Simulation summary

ScAuGa (P-6m2) by GAM -> electronic DOS in a window of about ±0.4 eV centered on the Fermi energy 0.591 states/eV per atom
IrSnS4 (C2/m), isolated sheet, 1 ML by HSE06+D3(BJ) -> electronic DOS in a window of about ±0.2 eV centered on the Fermi energy 0.709 states/eV per atom
SrO2 (strontium peroxide), (100) surface slab, thickness t ≈ 10 Å by HSE06 -> CBM depth below vacuum 1.11 eV
SrGaSi (I41md), Y substituting for Sr, 1 in 10 by r²SCAN -> substitution energy -0.63 eV
HgZnS2 (Pmc21), (010) surface plane, film thickness 13.8 Å by HSE06 -> surface energy γ 0.22 J m⁻²
Nb3TiC2Ge2 (P3m1) by SevenNet-l3i5 (machine-learned potential) -> formation energy per atom -0.64 eV atom⁻¹
Ti3Sn (Pm-3m), Mg on the Ti site, substitution level 1/24 by HSE06 -> substitution energy 0.39 eV
KAgCl3 (C2/c), neutral Ag interstitial, 30 atoms per supercell by r2SCAN+D3(BJ)-ATM -> maximum spin magnetic moment on a single atom 0.144 μB
NbW2S3Te3 (Cm), N on the S site (site 2 of 3), substitution level 1/9 by BEEF-vdW -> electronic DOS in a window of about ±0.4 eV centered on the Fermi energy 0.397 states/eV per atom
Ga4N3P (I-42m), neutral P vacancy defect, 32-atom cell, μ_i = μ_i(pure element) by r²SCAN -> defect formation enthalpy ΔH_f 3.11 eV
Zr3Fe2Au, (101) surface slab, thickness ≈ 9 Å, indices referred to the ordered cell, Ru substituted for the outermost Fe by HSE06 -> electronic DOS in a window of about ±0.2 eV centered on the Fermi energy 0.460 states/eV per atom, near-E_F spin polarization 5.06 %, maximum spin magnetic moment on a single atom 2.579 μB
Co2NiPtCu6 (Pm) by N12 -> computed energy band gap 0.00 eV
Hf2RuZn (P4/mmm), (110) surface plane, film thickness 11.4 Å by PBEsol -> surface energy γ 1.96 J m⁻²
LaZnPO (R-3m), Mg on the Zn site, substitution level 1/8 by PBEsol -> lattice parameter a 4.013 Å, lattice parameter c 31.15 Å, average distance from the impurity site to the 4 nearest atoms 2.500 Å, relative change in volume per atom 0.958 %
trigonal bismuth fluoride, (0001) surface plane, film thickness 3.6 Å by r2SCAN+SOC -> computed energy band gap 3.62 eV
Ba2AuCu (R3m), (11-20) surface, 6.8 Å film by r²SCAN -> surface energy γ 0.53 J m⁻²
MgZnO2 (C222), neutral Mg vacancy defect (site 2 of 2), 24 atoms per supercell by PBEsol -> net spin magnetisation per cell 2 μB, maximum spin magnetic moment on a single atom 0.370 μB
Pt5Pd7 (Cm), Ag on the Pd site (site 4 of 7), substitution level 1/21 by HSE06 -> electronic DOS in a window of about ±0.4 eV centered on the Fermi energy 1.119 states/eV per atom
AlB2 (aluminum diboride) (P6/mmm), (11-20) surface plane, film thickness 7.5 Å by r²SCAN -> electron work function 4.96 eV
Au8Al (C2/m), (100) surface, 17.6 Å film by HISS -> electronic DOS in a window of about ±0.2 eV centered on the Fermi energy 0.223 states/eV per atom
CaZnSi (P63/mmc), neutral Zn vacancy defect, 54 atoms per supercell by SCAN+rVV10 -> electronic DOS in a window of about ±0.4 eV centered on the Fermi energy 0.173 states/eV per atom
CaPt2 (P63/mmc), neutral Ca-on-Pt antisite (site 1 of 2), 36-atom cell by r²SCAN -> mean radial shift ⟨Δr⟩ of the defect's first neighbours (negative if inward) 0.049 Å, max. displacement of host atoms 0.132 Å
Hf2AlSi2 (Immm), (100) surface plane, film thickness 7.7 Å by PET-OMat-S (machine-learned potential) -> surface energy γ 1.67 J m⁻²
MgHfN2 (R-3m), (10-10) surface plane, film thickness 3.7 Å by GAM -> valence band maximum below the vacuum level 3.69 eV
LaPd (Pnma), Au substituting for Pd, 1 in 16 by r2SCAN+SOC (remark: doubtful: it includes the strain energy of another functional's geometry) -> substitution energy -0.16 eV
VHfTaC3 (I4mm), (110) surface plane, film thickness 4.4 Å by r²SCAN -> surface energy γ 1.69 J m⁻²
PbCl3 (Fm-3m) by r²SCAN -> formation energy per atom -0.91 eV atom⁻¹
In6Se5S (P3m1), Cl on the S site, substitution level 1/4 by HSE06+D3(BJ) (remark: doubtful: a missing or small moment may come from starting with too little spin, or none) -> net spin magnetisation per cell 0.000 μB, maximum spin magnetic moment on a single atom 0.000 μB
KBaSb (F-43m) by PBEsol -> conduction-band effective mass 0.23 m₀
VNi2Si3 (R3m), neutral Si-on-Ni antisite (next to 5 Si and 3 V), 24-atom cell by r²SCAN -> electronic DOS in a window of about ±0.4 eV centered on the Fermi energy 0.516 states/eV per atom
Nb2Sn3S6Se4 (P1), Ta substituting for Sn (next to 4 S and 2 Se), 1 in 6 by r2SCAN+D3(BJ) -> lattice parameter a 3.629 Å, b 5.938 Å, lattice parameter c 16.52 Å, average distance from the impurity site to the 6 nearest atoms 2.510 Å, relative change in volume per atom -1.119 %
Ba3Mg4La (P4/mmm), (110) surface plane, film thickness 5.9 Å by HSE06 -> electron work function 2.66 eV